Calculations on Ni vacancy (Vac_Ni) diffusion in trinickel silicide (Pm3̄m, No. 221) (self-diffusion, X-rich limits taken at the pure elements or where vacancies form spontaneously, without other compounds of the system) with PBEsol on r²SCAN geometries (remark: the same calculation in r2SCAN missed its lab check; an upper bound; diffusion in real samples may be far faster) yield an activation energy of diffusion with equilibrium vacancies, Ni-rich of 2.84 eV and an activation energy of diffusion with equilibrium vacancies, Si-rich of 2.14 eV.
With optB86b-vdW on r²SCAN geometries, we obtain for Ga migration by the vacancy mechanism in Ta2N (P-31m) (on Ta's site, paired with a vacancy of Ta, rich limits set by the pure elements or spontaneous vacancies, ignoring other compounds) (remark: the same calculation in r2SCAN missed its lab check; diffusion in real samples may be far faster) an activation energy of diffusion with equilibrium vacancies, Ta-rich of 5.82 eV and an activation energy of diffusion with equilibrium vacancies, N-rich of 4.28 eV.
With RPBE on r²SCAN geometries, we obtain for Ca diffusion by exchange with a vacancy in niobium trialuminide (I4/mmm, No. 139) (Al sublattice, paired with V_Al, rich limits at the elemental references or the onset of spontaneous vacancy formation, other compounds not considered) (remark: the same calculation in r2SCAN missed its lab check; diffusion in real samples may be far faster) an activation energy of diffusion with equilibrium vacancies, Nb-rich of 2.78 eV and an activation energy of diffusion with equilibrium vacancies, Al-rich of 3.34 eV.
Calculations on Ag diffusion by exchange with a vacancy in molybdenum phosphide (P6̄m2, No. 187) (Mo sublattice, paired with V_Mo, rich limits at the elemental references or the onset of spontaneous vacancy formation, other compounds not considered) with optB86b-vdW on r²SCAN geometries (remark: the same calculation in r2SCAN missed its lab check; a structure wasn't relaxed in its final electronic state; diffusion in real samples may be far faster) yield an activation energy of diffusion with equilibrium vacancies, Mo-rich of 5.91 eV and an activation energy of diffusion with equilibrium vacancies, P-rich of 4.54 eV.
Calculations on vanadium diffusion by exchange with a vacancy in nickel monoaluminide (Pm3̄m, No. 221) (Al sublattice, paired with V_Al, rich limits at the elemental references or the onset of spontaneous vacancy formation, other compounds not considered) with optB86b-vdW on r²SCAN geometries (remark: the same calculation in r2SCAN missed its lab check; diffusion in real samples may be far faster) yield an activation energy of diffusion with equilibrium vacancies, Ni-rich of 2.88 eV and an activation energy of diffusion with equilibrium vacancies, Al-rich of 3.95 eV.
Calculations on Li diffusion by exchange with a vacancy in ruthenium monosilicide (Pm3̄m, No. 221) (Si sublattice, paired with V_Si, rich limits at the elemental references or the onset of spontaneous vacancy formation, other compounds not considered) with PBEsol on r²SCAN geometries (remark: the same calculation in r2SCAN missed its lab check; may not be converged with the cell's size; diffusion in real samples may be far faster) yield an activation energy of diffusion with equilibrium vacancies, Ru-rich of 2.65 eV and an activation energy of diffusion with equilibrium vacancies, Si-rich of 3.57 eV.
With r²SCAN, we obtain for Si diffusion by exchange with a vacancy in zirconium carbide (Fm3̄m, No. 225) (Zr sublattice, paired with V_Zr, rich limits at the elemental references or the onset of spontaneous vacancy formation, other compounds not considered) (remark: this method missed its lab check; a lower path may be missing; diffusion in real samples may be far faster) an activation energy of diffusion with equilibrium vacancies, Zr-rich of 9.19 eV and an activation energy of diffusion with equilibrium vacancies, C-rich of 8.04 eV.
Calculations on Ga diffusion by exchange with a vacancy in rhodium aluminide (Pm3̄m, No. 221) (Al sublattice, paired with V_Al, rich limits at the elemental references or the onset of spontaneous vacancy formation, other compounds not considered) with r²SCAN (remark: this method missed its lab check; diffusion in real samples may be far faster) yield an activation energy of diffusion with equilibrium vacancies, Rh-rich of 2.10 eV and an activation energy of diffusion with equilibrium vacancies, Al-rich of 3.88 eV.
With PBEsol on r²SCAN geometries, we obtain for Ir migration by the vacancy mechanism in Mo3Si (Pm-3n) (on Mo's site, paired with a vacancy of Mo, rich limits set by the pure elements or spontaneous vacancies, ignoring other compounds) (remark: the same calculation in r2SCAN missed its lab check; an upper bound; diffusion in real samples may be far faster) an activation energy of diffusion with equilibrium vacancies, Mo-rich of 4.48 eV and an activation energy of diffusion with equilibrium vacancies, Si-rich of 3.98 eV.
Calculations on In diffusion by exchange with a vacancy in vanadium nitride (P6̄m2, No. 187) (substitutional on the V site, paired with a V vacancy, chemical potentials limited by the elemental phases or spontaneous vacancy formation, competing compounds neglected) with PBEsol on r²SCAN geometries (remark: the same calculation in r2SCAN missed its lab check; a structure wasn't relaxed in its final electronic state; diffusion in real samples may be far faster) yield an activation energy of diffusion with equilibrium vacancies, V-rich of 6.84 eV and an activation energy of diffusion with equilibrium vacancies, N-rich of 4.09 eV.
Calculations on Zr diffusion by exchange with a vacancy in Ni₂Al₃ (P3̄m1, No. 164) (Al sublattice, paired with V_Al, rich limits at the elemental references or the onset of spontaneous vacancy formation, other compounds not considered) with optB86b-vdW on r²SCAN geometries (remark: the same calculation in r2SCAN missed its lab check; an upper bound; diffusion in real samples may be far faster) yield an activation energy of diffusion with equilibrium vacancies, Ni-rich of 2.35 eV and an activation energy of diffusion with equilibrium vacancies, Al-rich of 3.38 eV.
Calculations on Co diffusion by exchange with a vacancy in rhodium silicide (Pnma, No. 62) (Si sublattice, paired with V_Si, lattice parameters b < a < c, rich limits at the elemental references or the onset of spontaneous vacancy formation, other compounds not considered) with PBEsol on r²SCAN geometries (remark: the same calculation in r2SCAN missed its lab check; diffusion in real samples may be far faster) yield an activation energy of diffusion with equilibrium vacancies, Rh-rich of 1.91 eV and an activation energy of diffusion with equilibrium vacancies, Si-rich of 3.68 eV.
Calculations on Zr diffusion by exchange with a vacancy in rhenium (P6₃/mmc, No. 194) (Re-site substitutional–vacancy pair, vacancy also on the Re site) with PBEsol on r²SCAN geometries (remark: the same calculation in r2SCAN missed its lab check on differences between solutes) yield an intrinsic diffusion activation energy (equilibrium vacancies) of 4.63 eV and an activation energy of diffusion at a fixed vacancy concentration of 1.14 eV.
With RPBE on r²SCAN geometries, we obtain for Bi migration by the vacancy mechanism in Ti2AlN (P63/mmc) (on Al's site, paired with a vacancy of Al) (remark: the same calculation in r2SCAN missed its lab check; diffusion in real samples may be far faster) a Q with thermal equilibrium vacancies (relative to bulk Al) of 3.22 eV.
Calculations on Rh diffusion by exchange with a vacancy in niobium (Im3̄m, No. 229) (Nb-site substitutional–vacancy pair, vacancy also on the Nb site) with RPBE on r²SCAN geometries (remark: the same calculation in r2SCAN missed its lab check on differences between solutes) yield an intrinsic diffusion activation energy (equilibrium vacancies) of 3.84 eV and an activation energy of diffusion at a fixed vacancy concentration of 1.23 eV.
With PBEsol on r²SCAN geometries, we obtain for Sc diffusion by exchange with a vacancy in zirconium nitride (Fm3̄m, No. 225) (Zr sublattice, paired with V_Zr, rich limits at the elemental references or the onset of spontaneous vacancy formation, other compounds not considered) (remark: the same calculation in r2SCAN missed its lab check; diffusion in real samples may be far faster) an activation energy of diffusion with equilibrium vacancies, Zr-rich of 7.52 eV and an activation energy of diffusion with equilibrium vacancies, N-rich of 4.55 eV.
Calculations on Mn migration by the vacancy mechanism in ScAl (Pm-3m) (on Sc's site, paired with a vacancy of Sc, rich limits set by the pure elements or spontaneous vacancies, ignoring other compounds) with r²SCAN (remark: this method missed its lab check; the whole cell distorts, so it may depend on the cell's size; an upper bound; diffusion in real samples may be far faster) yield an activation energy of diffusion with equilibrium vacancies, Sc-rich of 2.82 eV and an activation energy of diffusion with equilibrium vacancies, Al-rich of 1.84 eV.
With RPBE on r²SCAN geometries, we obtain for Cu diffusion by exchange with a vacancy in iridium monosilicide (Pnma, No. 62) (Si sublattice, paired with V_Si, lattice parameters b < a < c, rich limits at the elemental references or the onset of spontaneous vacancy formation, other compounds not considered) (remark: the same calculation in r2SCAN missed its lab check; diffusion in real samples may be far faster) an activation energy of diffusion with equilibrium vacancies, Ir-rich of 2.30 eV and an activation energy of diffusion with equilibrium vacancies, Si-rich of 3.63 eV.
Calculations on Au diffusion by exchange with a vacancy in dimolybdenum carbide (Pbcn, No. 60) (replacing molybdenum, paired with a molybdenum vacancy, axes a < c < b, rich limits from the pure elements or spontaneous vacancy formation, competing compounds not considered) with PBEsol on r²SCAN geometries (remark: the same calculation in r2SCAN missed its lab check; diffusion in real samples may be far faster) yield an activation energy of diffusion with equilibrium vacancies, Mo-rich of 5.40 eV and an activation energy of diffusion with equilibrium vacancies, C-rich of 5.10 eV.
With r²SCAN, we obtain for Ir diffusion by exchange with a vacancy in titanium (P6₃/mmc, No. 194) (Ti-site substitutional–vacancy pair, vacancy also on the Ti site) (remark: this method missed its lab check on differences between solutes; a lower path may be missing) an intrinsic diffusion activation energy (equilibrium vacancies) of 2.99 eV and an activation energy of diffusion at a fixed vacancy concentration of 0.65 eV.
Calculations on Ru diffusion by exchange with a vacancy in titanium monosilicide (Pnma, No. 62) (substituting for Ti, with an Ti vacancy partner, cell setting b < c < a, rich conditions bounded by the elemental phases or by spontaneous vacancy formation, other compounds neglected) with optB86b-vdW on r²SCAN geometries (remark: the same calculation in r2SCAN missed its lab check; diffusion in real samples may be far faster) yield an activation energy of diffusion with equilibrium vacancies, Ti-rich of 5.99 eV and an activation energy of diffusion with equilibrium vacancies, Si-rich of 4.44 eV.
Calculations on In diffusion by exchange with a vacancy in ruthenium aluminide (Pm3̄m, No. 221) (Ru sublattice, paired with V_Ru, rich limits at the elemental references or the onset of spontaneous vacancy formation, other compounds not considered) with PBEsol on r²SCAN geometries (remark: the same calculation in r2SCAN missed its lab check; an upper bound; diffusion in real samples may be far faster) yield an activation energy of diffusion with equilibrium vacancies, Ru-rich of 4.07 eV and an activation energy of diffusion with equilibrium vacancies, Al-rich of 2.82 eV.
With r²SCAN, we obtain for Si migration by the vacancy mechanism in OsAl (Pm-3m) (on Al's site, paired with a vacancy of Al, rich limits set by the pure elements or spontaneous vacancies, ignoring other compounds) (remark: this method missed its lab check; an upper bound; diffusion in real samples may be far faster) an activation energy of diffusion with equilibrium vacancies, Os-rich of 6.11 eV and an activation energy of diffusion with equilibrium vacancies, Al-rich of 6.99 eV.
With RPBE on r²SCAN geometries, we obtain for Ta migration by the vacancy mechanism in Nb2N (P-31m) (on Nb's site, paired with a vacancy of Nb, rich limits set by the pure elements or spontaneous vacancies, ignoring other compounds) (remark: the same calculation in r2SCAN missed its lab check; diffusion in real samples may be far faster) an activation energy of diffusion with equilibrium vacancies, Nb-rich of 5.93 eV and an activation energy of diffusion with equilibrium vacancies, N-rich of 4.71 eV.
With r²SCAN, we obtain for Sb diffusion by exchange with a vacancy in hafnium nitride (Fm3̄m, No. 225) (N sublattice, paired with V_N, rich limits at the elemental references or the onset of spontaneous vacancy formation, other compounds not considered) (remark: this method missed its lab check; diffusion in real samples may be far faster) an activation energy of diffusion with equilibrium vacancies, Hf-rich of 2.81 eV and an activation energy of diffusion with equilibrium vacancies, N-rich of 3.70 eV.
With RPBE on r²SCAN geometries, we obtain for Be diffusion by exchange with a vacancy in Ta₂AlC (P6₃/mmc, No. 194) (Al-site substitutional–vacancy pair, vacancy also on the Al site) (remark: the same calculation in r2SCAN missed its lab check; diffusion in real samples may be far faster) a Q with thermal equilibrium vacancies (relative to bulk Al) of 3.43 eV.
Calculations on Ir migration by the vacancy mechanism in WSi2 (I4/mmm) (starting from Ir on Si's site and a vacancy of Si, whose lowest pair has Ir moved to W's site, rich limits set by the pure elements or spontaneous vacancies, ignoring other compounds) with optB86b-vdW on r²SCAN geometries (remark: the same calculation in r2SCAN missed its lab check; may not be converged with the cell's size; an upper bound; sensitive to the numerical settings; diffusion in real samples may be far faster) yield an activation energy of diffusion with equilibrium vacancies, W-rich of 1.75 eV and an activation energy of diffusion with equilibrium vacancies, Si-rich of 2.21 eV.
Calculations on Fe diffusion by exchange with a vacancy in tungsten carbide (P6̄m2, No. 187) (C sublattice, paired with V_C, rich limits at the elemental references or the onset of spontaneous vacancy formation, other compounds not considered) with PBEsol on r²SCAN geometries (remark: the same calculation in r2SCAN missed its lab check; an upper bound; a lower path may be missing; diffusion in real samples may be far faster) yield an activation energy of diffusion with equilibrium vacancies, W-rich of 3.74 eV and an activation energy of diffusion with equilibrium vacancies, C-rich of 4.23 eV.
With PBEsol on r²SCAN geometries, we obtain for Pd diffusion by exchange with a vacancy in purple plague (Fm3̄m, No. 225) (Al sublattice, paired with V_Al, rich limits at the elemental references or the onset of spontaneous vacancy formation, other compounds not considered) (remark: the same calculation in r2SCAN missed its lab check; diffusion in real samples may be far faster) an activation energy of diffusion with equilibrium vacancies, Au-rich of 2.02 eV and an activation energy of diffusion with equilibrium vacancies, Al-rich of 2.70 eV.
With RPBE on r²SCAN geometries, we obtain for Zn diffusion by exchange with a vacancy in hafnium diboride (P6/mmm, No. 191) (Hf sublattice, paired with V_Hf, rich limits at the elemental references or the onset of spontaneous vacancy formation, other compounds not considered) (remark: the same calculation in r2SCAN missed its lab check; may not be converged with the cell's size; an upper bound; diffusion in real samples may be far faster) an activation energy of diffusion with equilibrium vacancies, Hf-rich of 9.22 eV and an activation energy of diffusion with equilibrium vacancies, B-rich of 6.29 eV.
With PBEsol on r²SCAN geometries, we obtain for Cu migration by the vacancy mechanism in Mo3Al (Pm-3n) (on Mo's site, paired with a vacancy of Mo, rich limits set by the pure elements or spontaneous vacancies, ignoring other compounds) (remark: the same calculation in r2SCAN missed its lab check; an upper bound; diffusion in real samples may be far faster) an activation energy of diffusion with equilibrium vacancies, Mo-rich of 5.76 eV and an activation energy of diffusion with equilibrium vacancies, Al-rich of 5.44 eV.
With optB86b-vdW on r²SCAN geometries, we obtain for Hf diffusion by exchange with a vacancy in Ru₂Al₃ (I4/mmm, No. 139) (Al sublattice, paired with V_Al, rich limits at the elemental references or the onset of spontaneous vacancy formation, other compounds not considered) (remark: the same calculation in r2SCAN missed its lab check; a lower, disordered structure isn't counted; an upper bound; diffusion in real samples may be far faster) an activation energy of diffusion with equilibrium vacancies, Ru-rich of 3.20 eV and an activation energy of diffusion with equilibrium vacancies, Al-rich of 4.31 eV.